Within r2SCAN, Al2SnO5 (P2/m, #10) is found to have a volume of 10.9 Å³/atom.